DFT results

polar orthorhombic (Pca21) HfO2 with Ti on 6.25% of the cation sites, (111) film at +1% biaxial strain, one quasi-random Hf30Ti2O64 cell, uniform polarization reversal with the polar and spacer layers swapping roles | DFT-PBEsol (remark: not checked against measurements) | polarization switching barrier: 59.1 meV per formula unit | energy difference between the reversed and initial states at fixed dopant positions: 0.0 meV per formula unit | half of the polarisation reversal 2P_s along the c-axis: 51.0 μC/cm²
polar orthorhombic HfO2 (space group Pca2_1) with 6.25% of the cations replaced by Gd and 6.25% by Ta, stress-free, one quasi-random Hf28Gd2Ta2O64 cell, uniform polarization reversal with the polar and spacer layers swapping roles | DFT (r2SCAN) (remark: not checked against measurements; another path to the same state is lower) | polarization switching barrier: 51.8 meV per formula unit
polar orthorhombic (Pca21) HfO2 with Ca on 3.12% of the cation sites and compensating vacancies on 1.56% of the O sites, (111) film at -2% biaxial strain, one quasi-random Hf31CaO63 cell, lowest unconstrained path found for polarization reversal in 32 formula units | DFT-PBEsol (remark: not checked against measurements) | polarization switching barrier: 26.7 meV per formula unit
polar orthorhombic ZrO2 (space group Pca2_1) with 6.25% of the cations replaced by Y and 6.25% by Ta, (001) film at 0% biaxial strain, one quasi-random Zr28Y2Ta2O64 cell, uniform polarization reversal through the tetragonal structure | DFT (LDA) (remark: not checked against measurements; probably an upper bound) | polarization switching barrier: 36.1 meV per formula unit
wurtzite GaN with Ca on 16.7% of the cation sites and Hf on 16.7% of the cation sites, stress-free, one quasi-random Ga32Ca8Hf8N48 cell, uniform polarization reversal through the layered hexagonal structure | DFT (r2SCAN) (remark: not checked against measurements) | polarization switching barrier: 249.2 meV per formula unit | energy difference between the reversed and initial states at fixed dopant positions: -1.6 meV per formula unit | half of the polarisation reversal 2P_s along the c-axis: 114.2 μC/cm²
wurtzite GaN alloyed with Lu at 8.33% of the cation sites, (0001) film at +2% biaxial strain, one quasi-random Ga44Lu4N48 cell, uniform polarization reversal through the layered hexagonal structure | DFT-PBEsol (remark: not checked against measurements) | polarization switching barrier: 396.9 meV per formula unit | energy difference between the reversed and initial states at fixed dopant positions: 0.1 meV per formula unit | half of the polarisation reversal 2P_s along the c-axis: 120.5 μC/cm²
wurtzite ZnO alloyed with Sr at 8.33% of the cation sites, stress-free, one quasi-random Zn44Sr4O48 cell, lowest unconstrained path found for polarization reversal in 48 formula units | DFT (LDA) (remark: not checked against measurements) | polarization switching barrier: 54.2 meV per formula unit
polar orthorhombic HfO2 (space group Pca2_1) with 12.5% of the cations replaced by Lu and 12.5% by Ta, stress-free, one quasi-random Hf24Lu4Ta4O64 cell, uniform polarization reversal through the tetragonal structure | r²SCAN+rVV10 (remark: not checked against measurements) | polarization switching barrier: 69.8 meV per formula unit | energy difference between the reversed and initial states at fixed dopant positions: -1.4 meV per formula unit | half of the polarisation reversal 2P_s along the c-axis: 54.1 μC/cm²
polar Pca2₁ HfO2 containing Gd on 6.25% of cation sites together with compensating O-site vacancies on 1.56% of O sites, stress-free, one quasi-random Hf30Gd2O63 cell, lowest unconstrained path found for polarization reversal in 32 formula units | HSE06 on r²SCAN+rVV10 geometries (remark: not checked against measurements) | polarization switching barrier: 60.3 meV per formula unit
polar orthorhombic Hf0.5Zr0.5O2 (space group Pca2_1) with 6.25% of the cations replaced by Lu and 6.25% by Ta, stress-free, one quasi-random Hf14Zr14Lu2Ta2O64 cell, uniform polarization reversal through the tetragonal structure | DFT-PBEsol (remark: not checked against measurements) | polarization switching barrier: 55.8 meV per formula unit | energy difference between the reversed and initial states at fixed dopant positions: -3.0 meV per formula unit | half of the polarisation reversal 2P_s along the c-axis: 54.2 μC/cm²
wurtzite Al0.75Sc0.25N alloyed with Gd at 12.5% of the cation sites, stress-free, one quasi-random Al30Sc12Gd6N48 cell, lowest unconstrained path found for polarization reversal in 48 formula units | DFT-PBEsol (remark: not checked against measurements) | polarization switching barrier: 47.6 meV per formula unit
polar orthorhombic (Pca21) Hf0.5Zr0.5O2 with Y on 3.12% of the cation sites, Sc on 3.12% of the cation sites and compensating vacancies on 1.56% of the O sites, stress-free, one quasi-random Hf15Zr15YScO63 cell, lowest unconstrained path found for polarization reversal in 32 formula units | DFT (LDA) (remark: not checked against measurements) | polarization switching barrier: 35.6 meV per formula unit
polar orthorhombic HfO2 (space group Pca2_1) with 6.25% of the cations replaced by Sc and 3.12% of the anions replaced by F, stress-free, one quasi-random Hf30Sc2O62F2 cell, uniform polarization reversal with the polar and spacer layers swapping roles | DFT (LDA) (remark: not checked against measurements; another path to the same state is lower) | polarization switching barrier: 143.3 meV per formula unit
hexagonal wurtzite GaN with a cation-site Zn fraction of 2.08% and an anion-site O fraction of 2.08%, stress-free, one quasi-random Ga47ZnN47O cell, uniform polarization reversal through the layered hexagonal structure | DFT-PBEsol (remark: not checked against measurements) | polarization switching barrier: 455.4 meV per formula unit | energy difference between the reversed and initial states at fixed dopant positions: 0.0 meV per formula unit
polar Pca2₁ HfO2 containing Sc on 6.25% of cation sites together with compensating O-site vacancies on 1.56% of O sites, stress-free, one quasi-random Hf30Sc2O63 cell, uniform polarization reversal with oxygen crossing the cation planes, through Pbcm | HSE06 on r²SCAN+rVV10 geometries (remark: not checked against measurements) | polarization switching barrier: 193.8 meV per formula unit
wurtzite AlN with In on 8.33% of the cation sites, (0001) film at -1% biaxial strain, one quasi-random Al44In4N48 cell, lowest unconstrained path found for polarization reversal in 48 formula units | DFT-PBEsol (remark: not checked against measurements) | polarization switching barrier: 95.7 meV per formula unit
wurtzite Al0.67Sc0.33N with Ga on 16.7% of the cation sites, (0001) film at 0% biaxial strain, one quasi-random Al24Sc16Ga8N48 cell, uniform polarization reversal through the layered hexagonal structure | DFT-PBEsol (remark: not checked against measurements) | polarization switching barrier: 230.5 meV per formula unit | energy difference between the reversed and initial states at fixed dopant positions: 1.9 meV per formula unit
wurtzite AlN with Lu on 16.7% of the cation sites, (0001) film at 0% biaxial strain, one quasi-random Al40Lu8N48 cell, lowest unconstrained path found for polarization reversal in 48 formula units | DFT (r2SCAN) (remark: not checked against measurements) | polarization switching barrier: 73.0 meV per formula unit
polar Pca2₁ ZrO2 containing Y on 6.25% of cation sites together with compensating O-site vacancies on 1.56% of O sites, (001) film at -2% biaxial strain, one quasi-random Zr30Y2O63 cell, lowest unconstrained path found for polarization reversal in 32 formula units | DFT-PBEsol (remark: not checked against measurements) | polarization switching barrier: 23.4 meV per formula unit
polar orthorhombic (Pca21) Hf0.5Zr0.5O2 with Ce on 12.5% of the cation sites, stress-free, one quasi-random Hf14Zr14Ce4O64 cell, uniform polarization reversal with the polar and spacer layers swapping roles | DFT-PBEsol (remark: not checked against measurements; another path to the same state is lower) | polarization switching barrier: 84.1 meV per formula unit
polar Pca2₁ Hf0.5Zr0.5O2 containing La on 6.25% of cation sites together with compensating O-site vacancies on 1.56% of O sites, (111) film at -3% biaxial strain, one quasi-random Hf15Zr15La2O63 cell, lowest unconstrained path found for polarization reversal in 32 formula units | HSE06 on r²SCAN+rVV10 geometries (remark: not checked against measurements) | polarization switching barrier: 33.7 meV per formula unit
polar orthorhombic HfO2 (space group Pca2_1) with 12.5% of the cations replaced by La and 6.25% by W, stress-free, one quasi-random Hf26La4W2O64 cell, uniform polarization reversal with oxygen crossing the cation planes, through Pbcm | DFT-PBEsol (remark: not checked against measurements) | polarization switching barrier: 161.0 meV per formula unit | energy difference between the reversed and initial states at fixed dopant positions: -2.5 meV per formula unit | half of the polarisation reversal 2P_s along the c-axis: 74.2 μC/cm²
wurtzite Al0.75Sc0.25N with Zn on 6.25% of the cation sites and compensating vacancies on 2.08% of the N sites, stress-free, one quasi-random Al33Sc12Zn3N47 cell, lowest unconstrained path found for polarization reversal in 48 formula units | HSE06 on r²SCAN+rVV10 geometries (remark: not checked against measurements) | polarization switching barrier: 71.9 meV per formula unit
wurtzite GaN alloyed with La at 16.7% of the cation sites, (0001) film at 0% biaxial strain, one quasi-random Ga40La8N48 cell, uniform polarization reversal through the layered hexagonal structure | HSE06 on r²SCAN+rVV10 geometries (remark: not checked against measurements) | polarization switching barrier: 444.4 meV per formula unit